Calculated properties

With B3LYP-D4/C-PCM with 12 explicit outer waters, we obtain for aqueous [TiCl(OH)3(H2O)2]⁻ (octahedral, doublet) a mean bond length ⟨Ti–Cl⟩ of 2.698 Å, an average titanium–hydroxide bond distance of 1.966 Å, a Ti–water bond distance (avg.) of 2.291 Å, a no. of H-bonds donated to outer H₂O of 5 and a number of solute–outer water hydrogen bonds with the solute as acceptor of 8.